DFT results

a (110)-oriented Tc$_2$WHf surface (space group Fm$\bar{3}$m, No. 225) was studied in r²SCAN, where its vacuum work function equals 4.5 eV. a (101)-oriented La$_2$GeS surface (space group I4$_1$/amd, No. 141) was studied in r²SCAN, where its vacuum work function equals 2.8 eV. Within r²SCAN, the (130) surface of Rh2ZnB (space group Cmcm) is found to have a vacuum work function of 5.0 eV. a (0001)-oriented ZrHf$_2$C$_2$ surface (space group R$\bar{3}$m, No. 166) was studied in r²SCAN, where its vacuum work function equals 4.7 eV. The (01-12) surface of Sc5GeTe4 (space group R-3m) was studied in r2SCAN+rVV10, where its vacuum work function equals 3.9 eV. Within RPBE, a (31$\bar{1}$)-oriented Ni$_5$B$_2$ surface (space group C2/c, No. 15) (spin-restricted) is found to have a vacuum work function of 4.5 eV. Within r²SCAN, a (100)-oriented OsMo$_5$Nb$_6$ surface (space group Immm, No. 71) is found to have a vacuum work function of 4.5 eV. a (101)-oriented L10 ZnPt surface (space group P4/mmm, No. 123) was studied in r²SCAN, where its vacuum work function equals 5.0 eV. Within r²SCAN, a (010)-oriented SnZr$_2$Y surface (space group Cmcm, No. 63) is found to have a vacuum work function of 2.9 eV. a (101)-oriented Sn$_4$Ir$_3$ surface (space group Pnma, No. 62) was studied in r²SCAN, where its vacuum work function equals 4.4 eV. Within r²SCAN, a (10$\bar{1}$1)-oriented Au$_2$La surface (space group P6/mmm, No. 191) is found to have a vacuum work function of 3.3 eV. Within r2SCAN+rVV10, a (102)-oriented Ga$_3$Sc$_5$ surface (space group I4/mcm, No. 140) is found to have a vacuum work function of 3.8 eV. a (132)-oriented SnRhMg$_3$ surface (space group Cmcm, No. 63) was studied in GGA-PBEsol, where its vacuum work function equals 3.9 eV. Within r2SCAN+rVV10, a (0001)-oriented Ga$_3$Ta$_2$Zr$_3$ surface (space group P6$_3$/mcm, No. 193) is found to have a vacuum work function of 3.7 eV. Within r²SCAN, a (110)-oriented In$_3$HfMg$_2$ surface (space group P4/mmm, No. 123) is found to have a vacuum work function of 4.0 eV. Within r²SCAN, the (011) surface of AlTi2O5 (space group Cmcm) is found to have a vacuum work function of 3.5 eV. Within RPBE, a (010)-oriented Sn$_3$Pd$_5$Sr surface (space group Cmcm, No. 63) is found to have a vacuum work function of 3.8 eV. a (021)-oriented AlYC surface (space group Cmcm, No. 63) was studied in r²SCAN, where its vacuum work function equals 2.9 eV. a (100)-oriented ZrSc$_5$N$_4$ surface (space group C2/m, No. 12) was studied in r2SCAN+rVV10, where its vacuum work function equals 2.7 eV. Within r²SCAN, a (102)-oriented ZnPdTi$_4$ surface (space group P4/mmm, No. 123) is found to have a vacuum work function of 4.0 eV. a (110)-oriented Pd$_8$Fe surface (space group I4/mmm, No. 139) was studied in r²SCAN, where its vacuum work function equals 4.9 eV. Within GGA-PBEsol, the (110) surface of ZrNi4Sn (space group F-43m) (no spin) is found to have a vacuum work function of 4.3 eV. a (111)-oriented PdTcHf$_2$ surface (space group Fm$\bar{3}$m, No. 225) was studied in r2SCAN+rVV10, where its vacuum work function equals 3.8 eV. Within r²SCAN, a (101)-oriented PtPd$_5$Si surface (space group P4/mmm, No. 123) is found to have a vacuum work function of 4.8 eV. Within r²SCAN, a (01$\bar{1}$8)-oriented Pb$_2$Cd$_7$ surface (space group R$\bar{3}$m, No. 166) is found to have a vacuum work function of 4.0 eV. Within r²SCAN, a (130)-oriented B33 NiTi surface (spin-restricted) is found to have a vacuum work function of 3.9 eV. Within r²SCAN, a (101)-oriented Ti$_5$Si$_4$ surface (space group Pnma, No. 62) is found to have a vacuum work function of 4.1 eV. The (021) surface of Hf4O (space group Cmce) was studied in r²SCAN, where its vacuum work function equals 3.3 eV. Within r²SCAN, a (110)-oriented InVRu$_2$ surface (space group P4/mmm, No. 123) is found to have a vacuum work function of 4.7 eV. a (107)-oriented AgZr$_2$ surface (space group I4/mmm, No. 139) was studied in r2SCAN+rVV10, where its vacuum work function equals 3.8 eV. Within r²SCAN, a (010)-oriented Hf$_3$CN$_2$ surface (space group Immm, No. 71) is found to have a vacuum work function of 2.4 eV. a (0001)-oriented Pd$_2$BiTe$_3$ surface (space group P$\bar{3}$m1, No. 164) was studied in r²SCAN, where its vacuum work function equals 4.5 eV.